DFT results

r²SCAN molecular dynamics run on initially bare TiN(100), then modified (added H: 1.4 per nm²), recoil ejection of TiH from the surface, kick along the outward normal to the group TiH as a whole, which has 5 Ti-N bonds to the surface and whose Ti lies 1.75 Å below the highest atom, 0.71 nm² cell at 0 K, one trajectory after a recoil of 8.95 eV finished: largest displacement in the slab (as the TiH comes clear) = 0.15 Å
r²SCAN molecular dynamics run on α-cristobalite SiO2(101) pre-covered with 4.9 F/nm² and then loaded with 3.7 HF/nm², recoil ejection of OSiF2(OH) from the surface, individual trajectory after a 12.48 eV surface-normal kick toward the vacuum on OSiF2(OH) as a whole, linked to the slab by 1 O–Si bond, its O located 2.60 Å below the uppermost atom, 1.63 nm² cell at 0 K finished: largest displacement in the slab (as the OSiF2(OH) comes clear) = 1.82 Å
r²SCAN molecular dynamics run on reconstructed amorphous HfO2 with F, recoil ejection of HfF4 from the surface, one trajectory at a recoil energy of 11.81 eV, collective outward-normal kick to HfF4 including bridging ligands, 2 Hf-O and 3 F-Hf surface bonds, Hf 1.90 Å below the highest atom, 1.19 nm² cell, 0 K (remark: may be off, as the trajectory didn't conserve energy well; a learned potential made the glass) finished: largest displacement in the slab (as the HfF4 comes clear) = 0.95 Å